Simulation summary

Crystal & Symmetry & Case & Functional & Remark & Result \\
\hline
(110) Pd₈Zn₂Sb surface & C2/m, no. 12 & 7.7-Å-thick slab & r²SCAN+SOC & - & work function φ 4.47 eV \\
La6GeTe3S2 & C2/m & (010) surface, 12.9 Å film & r2SCAN & - & nearest-neighbor distance averaged over all atoms 3.007 Å; slab thickness between the outermost nuclei 11.33 Å; minimum atomic pair distance r_min 2.898 Å \\
SrPtZn & P4/nmm & (100) surface, 8.7 Å film & HSE06 & - & calculated energy band gap 0.00 eV \\
ramsdellite TiO2 & Pnma & Rh substituting for Ti, 1 in 8 & PBEsol & - & cell spin magnetic moment 1 Bohr magnetons; maximum atom-resolved spin moment 0.500 Bohr magnetons \\
TaSn₃S₈ & P3̄m1, no. 164 & Se on the S site (Se(S)) (site 4 of 4), site fraction 1/24 & PET-MAD-S 1.6 (machine-learned potential) & doubtful: it includes the strain energy of another functional's geometry & substitution energy E_sub 0.25 eV \\
DyAgSb₂ & P4/nmm, no. 129 & - & PBEsol & - & spin polarization near EF -83.64 %; maximum atom-resolved spin moment 4.689 Bohr magnetons \\
(112̄0) CoPtGe₄ surface & R3̄m, no. 166 & 8.1-Å-thick slab & PBEsol & - & surface energy σ 1.12 J/m2 \\
MgYNi₂Ga₂ & P3̄m1, no. 164 & - & SevenNet-l3i5 (machine-learned potential) & - & C44 26.89 GPa; Poisson's ratio (Voigt–Reuss–Hill average) 0.359; longitudinal wave velocity of the polycrystalline aggregate 4.803 km/s; polycrystalline transverse sound velocity 2.255 km/s; θD from elastic constants 294.7 K \\
ScNi₂Al₂ & P4/nmm, no. 129 & Lu on the Sc site (Lu(Sc)), site fraction 1/8 & MACE-MPA-0 (machine-learned potential) & - & substitution energy E_sub -0.14 eV \\
Ti₄AuAsN₂ & P6̄m2, no. 187 & Ge on the As site (Ge(As)), site fraction 1/4 & HSE06 & - & substitution energy E_sub 0.70 eV \\
SnHfSe₃ & P2₁/m, no. 11 & atomically thin sheet, 1L & rVV10 & - & valence band maximum below the vacuum level 5.18 eV \\
InLaSe₃ & P2₁/m, no. 11 & - & OFR2 & - & effective mass of electrons 0.24 m_e \\
PdAl₂ & - & slab model of the (110) surface, thickness ~15 Å, Ga replacing the outermost Al atoms & PBEsol & - & nearest-neighbor distance averaged over all atoms 2.528 Å; thickness t measured between outermost atomic centres 12.43 Å; dNN between a substituted site and the rest of the film 2.520 Å \\
(010) BaSrGe₂ surface & Pmc2₁, no. 26 & 18.8-Å-thick slab & v2-sregTM & - & work function φ 2.60 eV \\
AgIn₅ & Cmmm, no. 65 & - & LDA & - & near-Fermi-level density of states (DOS, window half-width ≈ 0.2 eV) 0.437 states/eV per atom \\
LaNi₂Al₅ & Immm, no. 71 & - & HSE06 & - & near-Fermi-level density of states (DOS, window half-width ≈ 0.2 eV) 0.274 states/eV per atom \\
BaSrZnAl & R3m, no. 160 & neutral antisite Ba on the Sr sublattice (Ba(Sr)), 28 atoms/cell & PBEsol & - & near-Fermi-level density of states (DOS, window half-width ≈ 0.4 eV) 1.015 states/eV per atom \\
Be2Zn2Te3S & Cm & - & PET-OMat-S (machine-learned potential) & - & polycrystalline shear modulus in the Voigt-Reuss-Hill approximation 27.53 GPa; Young's modulus (Voigt–Reuss–Hill average) 70.31 GPa; largest normal-mode wavenumber at the simulation cell's Brillouin-zone center 473.6 cm-1; energy relative to the composition-weighted average of BeZnTe₂ and BeZnS₂ in their R3m forms 82.24 meV atom⁻¹; Poisson's ratio (Voigt–Reuss–Hill average) 0.277; longitudinal wave velocity of the polycrystalline aggregate 4.261 km/s \\
CuHg₂GaTe₃S & Cm, no. 8 & - & PBEsol+D3(BJ) & doubtful: it includes the strain energy of another functional's geometry & energy relative to the composition-weighted average of CuHg₂GaS₄ and CuHg₂GaTe₄ in their I4̄2m forms 15.43 meV atom⁻¹ \\
stannite Cu₂HgSiTe₄ & - & - & vdW-DF2 & - & volume per atom 32.0 Å^3/atom \\
Zr₃Se₂ & I4/mmm, no. 139 & - & GFN1-xTB (tight binding) & doubtful: it relaxed to a cell whose proportions differ from the given one's by over 8% & near-Fermi-level density of states (DOS, window half-width ≈ 0.4 eV) 3.454 states/eV per atom \\
KNaSr₂Cl₆ & R3, no. 146 & Ba on the K site (Ba(K)), site fraction 1/4 & HSE06 & doubtful: it includes the strain energy of another functional's geometry & substitution energy E_sub 1.11 eV \\
(100) Ac₂Cu₂O₅ surface & C2/m, no. 12 & 12.7-Å-thick slab & HISS & doubtful: it includes the strain energy of another functional's geometry & surface energy σ 0.58 J/m2 \\
Rh₆B₂Sn₃Bi₂ & P6̄2m, no. 189 & Ag on the Rh site (Ag(Rh)), site fraction 1/12 & r2SCAN & - & substitution energy E_sub 1.84 eV \\
Zn2Cd3HgS4Se2 & P1 & - & PBEsol & - & volume per atom 23.9 Å^3/atom \\
Y₃IrCu₂Al₃ & P6̄2m, no. 189 & - & AM05 & - & volume per atom 18.8 Å^3/atom \\
SrAu₂ZnGa & F222, no. 22 & - & MGGAC & - & near-Fermi-level density of states (DOS, window half-width ≈ 0.4 eV) 0.438 states/eV per atom \\
In₄NP₃ & - & slab model of the (112̄0) surface, thickness ~10 Å, Sb replacing the outermost P atoms & PBEsol & - & calculated smallest direct gap 0.560 eV \\
TiZrTaSe₆ & - & Sn on the Ti site (Sn(Ti)) in a sheet, site fraction 1/4 & optPBE-vdW & doubtful: it includes the strain energy of another functional's geometry & substitution energy E_sub 2.69 eV \\
(100) Mn₂FeCo surface & I4̄m2, no. 119 & 5.2-Å-thick slab & PBEsol & doubtful & near-Fermi-level density of states (DOS, window half-width ≈ 0.2 eV) 1.383 states/eV per atom; spin polarization near EF -24.98 %; maximum atom-resolved spin moment 3.106 Bohr magnetons \\
(101̄0) TlNO₂ surface & P3₁21, no. 152 & 11.1-Å-thick slab & HSE12s & doubtful: it includes the strain energy of another functional's geometry & surface energy σ 0.06 J/m2 \\
BaCN₂ & R3̄c, no. 167 & - & HSE06 & - & calculated largest gap near EF 3.290 eV; calculated energy gap between occupied and unoccupied states 3.290 eV \\